Simulation summary

EuGe4In2Ir4 in I-42m; PBEsol+U; electronic permittivity 22.4; ionic permittivity 16.0; refractive index 4.73; birefringence 0.439; reflectance below the gap 0.424; electronic polarisability 43.6 Å³ per formula unit
CrO4Ta in I4_1md; DFT-HSE06; electronic permittivity 4.94; refractive index 2.22; birefringence 0.112; reflectance below the gap 0.144; electronic polarisability 8.86 Å³ per formula unit
IrO4Ta in I4_1md; DFT-r2SCAN; electronic permittivity 7.79; ionic permittivity 15.3; refractive index 2.79; birefringence 0.019; reflectance below the gap 0.223; electronic polarisability 11.3 Å³ per formula unit
Br3RhTe6 in R-3c; r2SCAN and r2SCAN+rVV10; electronic permittivity 10.0; ionic permittivity 12.0; refractive index 3.16; birefringence 0.749; reflectance below the gap 0.270; electronic polarisability 55.3 Å³ per formula unit